{"formula": "CsInS2", "sg": "I4/mcm", "xc": "r2SCAN meta-GGA", "volume [Å³ per atom]": 30.7}
{"formula": "GaAgSTe", "sg": "No. 24", "xc": "PET-MAD-S 1.6 (machine-learned potential)", "volume [Å³ per atom]": 25.7}